First-principles data

PET-OMAD-S (machine-learned potential) run on AlIn3Sb2As2 [Pm, No. 6] finished: incompressibility = 50 GPa
PBE+U run on SrLa2CoO5 (strontium lanthanum cobalt oxide) [I4/mcm, No. 140] finished: unit-cell parameter a = 6.852 Å, lattice parameter c = 11.59 Å
AM05 run on CaCuOS [Cmcm] finished: electronic DOS in a window of about ±0.2 eV centered on the Fermi energy = 0.598 states/eV per atom
DFT-PBEsol run on Ni5Au7AgSb3 (nickel gold silver antimonide) [Amm2, No. 38] finished: calculated Eg = 0.0 eV